Computed values

Crystal  Theory  Remark  Result
orthorhombic BaPd(010) grown on cubic Mo3Ga(100)  r2SCAN+rVV10  -  work of separation 1.61 J/m^2; minimum atom–atom distance between film and substrate 2.72 Å; contact potential across the interface -2.03 eV
silver–InAlAs2(001) interface  r2SCAN meta-GGA  -  interface energy E_int 0.76 J/m^2
2D heterostructure WTeS/tungsten disulfide  HSE06 with r2SCAN's spin-orbit shift  -  calculated band gap of the bottom layer 2.044 eV; calculated band gap of the top layer 1.649 eV
junction between β-Al0.25In0.25Ga1.5O3 and β-Al1.5In0.25Ga0.25O3 on β-Ga2O3(001)  a dielectric-dependent hybrid with spin–orbit coupling  this method failed a lab check: barrier for holes  E_v(first layer) - E_v(second layer) 0.314 eV
Dy0.6Zr0.4O1.7 gate dielectric on gallium nitride  r2SCAN with hybrid band edges  a learned potential made the glass; this method failed a lab check: barrier for electrons; 4f levels left out  conduction band offset (CBO, barrier for electrons) 1.304 eV
HfSeS on WS2  HSE06 with r2SCAN's spin-orbit shift  -  calculated band gap of the bottom layer 2.044 eV; calculated band gap of the top layer 1.411 eV
C15 YNi2(110) on a cubic zinc selenide (110) substrate  r2SCAN+rVV10 with HSE06 band edges  this method failed a lab check: a barrier's change between two metals on one substrate  n-type Schottky barrier 0.76 eV; p-type Schottky barrier 1.58 eV
rutile iridium oxide (110) grown on tetragonal Ti4O5(001)  r2SCAN+rVV10  -  work of separation 4.49 J/m^2; minimum atom–atom distance between film and substrate 1.86 Å; contact potential across the interface 4.09 eV